First-principles data

r²SCAN predicts that TmPtGe₂ (Immm, no. 71) has a (ρλ)_max (worst transport axis) of 48.3 ×10⁻¹⁶ Ω m².
r²SCAN predicts that HfPdPt₆ (P4/mmm, no. 123) has a (ρλ)_max (worst transport axis) of 9.22 ×10⁻¹⁶ Ω m².
r²SCAN gives Y8S11 (Cmcm) a (ρλ)_max (worst transport axis) of 413 ×10⁻¹⁶ Ω m².
r²SCAN predicts that Hf₁₁Ga₁₀ (I4/mmm, no. 139) has a (ρλ)_max (worst transport axis) of 62.1 ×10⁻¹⁶ Ω m².
r²SCAN gives La2Pd6As (C2/m) a (ρλ)_max (worst transport axis) of 23.2 ×10⁻¹⁶ Ω m².
r²SCAN predicts that Co₂Ni₈Zn (C2/m, no. 12) has a (ρλ)_max (worst transport axis) of 10.2 ×10⁻¹⁶ Ω m² and a transport spin polarization P_t of 78 %.
r²SCAN gives Y₅Zn (P4/mmm, no. 123) a (ρλ)_max (worst transport axis) of 228 ×10⁻¹⁶ Ω m².
r²SCAN predicts that Hf₉InSn₂ (P4/mmm, no. 123) has a (ρλ)_max (worst transport axis) of 26.9 ×10⁻¹⁶ Ω m².
r²SCAN predicts that Mg₂Ni₁₂Si₇ (P6̄, no. 174) has a (ρλ)_max (worst transport axis) of 22.4 ×10⁻¹⁶ Ω m².
r²SCAN gives Ti₂VRh₉ (P4/mmm, no. 123) a (ρλ)_max (worst transport axis) of 10.2 ×10⁻¹⁶ Ω m².
r²SCAN predicts that Ti₄ZnSiN₂ (P6̄m2, no. 187) has a (ρλ)_max (worst transport axis) of 49.9 ×10⁻¹⁶ Ω m².
r²SCAN predicts that NbRuPt₂ (P4/mmm, no. 123) has a (ρλ)_max (worst transport axis) of 12.9 ×10⁻¹⁶ Ω m².
r²SCAN gives La₂Ni₂Ga₃Sn (Cmmm, no. 65) a (ρλ)_max (worst transport axis) of 87.0 ×10⁻¹⁶ Ω m².
r2SCAN+rVV10 predicts that CrSnSe4 (C2/m) has a (ρλ)_max (worst transport axis) of 82.9 ×10⁻¹⁶ Ω m².
r²SCAN gives Ca₂Mg₃Pt₂Ga (Cm, no. 8) a (ρλ)_max (worst transport axis) of 37.5 ×10⁻¹⁶ Ω m².
r²SCAN gives LaCo₄Ge₄ (I4/m, no. 87) a (ρλ)_max (worst transport axis) of 29.8 ×10⁻¹⁶ Ω m².